| Formula | Space group | System | Theory | Remark | Result |
|---|---|---|---|---|---|
| NbHf₄TiC₆ | P3m1 | substitutional oxygen impurity at the carbon site (O_C) (site 1 of 6), substituted fraction x = 1/24 | r²SCAN | doubtful | ΔE_sub -4.21 eV |
| Al₂Au₂Dy | P4/nmm | - | r²SCAN | - | N(E) within ~0.2 eV of EF 1.346 states/eV per atom; DOS spin polarization near EF -71.38 %; largest single-site spin moment (m_max) 4.511 μ_B |